{"formula": "C2NbTi", "sg": "P4/mmm", "case": "(110) face, slab thickness = 6.6 Å", "xc": "GGA-PBE", "work function [eV]": 3.8}
{"formula": "AsCdPSn", "sg": "R3m", "case": "(11-20) face, slab thickness = 6.4 Å", "xc": "LDA", "work function [eV]": 5.2}
{"formula": "TaW", "case": "slab cut parallel to the (100) plane, thickness ≈ 11 Å", "xc": "r²SCAN", "work function [eV]": 4.0}
{"formula": "Cr3SeTe2", "sg": "P-6m2", "case": "(11-20) face, slab thickness = 7.6 Å", "xc": "GGA-PBEsol", "work function [eV]": 4.3}